Calculated properties

formula	space group	case	theory	remark	result
K5TeSe2	#87	-	HSE06+D3	-	calculated band gap 0.9 eV
TaMo2	#139	spin-orbit: if heavy	the Boltzmann equation for a metal (on r2SCAN's electron-phonon coupling, with PBEsol's spin-orbit correction)	-	phonon contribution to the electrical resistivity at room temperature 4.45 micro-ohm cm; r2SCAN electron-phonon resistivity at room temperature in the lowest-resistivity direction, including any SOC correction 4.06 micro-ohm cm; resistivity anisotropy ρ_max/ρ_min (r2SCAN, with any spin-orbit correction) 1.35; r2SCAN electron mean free path at room temperature, including any spin-orbit correction 22.7 nm; electron Drude lifetime τD at room temperature from r2SCAN, with spin–orbit correction if any 24.2 fs; r2SCAN square-wire resistivity ρ (w = 8 nm, T = 300 K, any SOC correction included) 16.7 micro-ohm cm
Ra3Sn	#62	-	r2SCAN	-	formation energy from the elements -0.4 eV atom⁻¹
KMn2FeO6	#63	-	r2SCAN+U	the magnetic order is undecided	largest atomic magnetic moment 3.96 μB; spontaneous magnetization 0.00 T; energy by which FM order is favored over the best competing order -40 meV per magnetic atom